First-principles data

Formula, System, Method, Remark, Result
bare monoclinic ZrO2(-111), "S atom (in F3S; bonded to 3 F, and to O of the surface) of reacted SF4 (split into F3S (on O and Zr) and F (on Zr)), coverage 0.75 per nm²", PBEsol ΔSCF on r2SCAN+rVV10 geometries, "its lab check passed, but had no case like this; other products may be lower; less sure, as electrons probably drifted into a level that the hole pulls down", "S 2p3/2 BE (vs. E_vac of the adsorbate-free surface, one-point calibration to experiment) 174.09 eV"
clean TiN(100), "S atom (in OS; bonded to O, and to Ti of the surface) of reacted SOCl2 (split into OS (on Ti) and 2 × Cl (on Ti)), coverage 0.86 per nm²", r2SCAN ΔSCF on r2SCAN+rVV10 geometries, "its lab check passed, but had no case like this; other products may be lower", "S 2p3/2 binding energy (referenced to the Fermi level, calibrated to one measured line) 161.90 eV"